compound, symmetry, system, theory, remark, volume [Å³/atom]
La2VRuO6, P4/mmm, -, LDA, not the ground state; doubtful, 11.5
RuNi2Ga, Fm-3m, -, MACE-MPA-0 (machine-learned potential), -, 12.6
NbTi3O8, P2/m, "biaxial ε∥ = +1%, (010) plane", SevenNet-l3i5 (machine-learned potential), -, 11.2
NbAg, P4/mmm, -, PBEsol, -, 16.8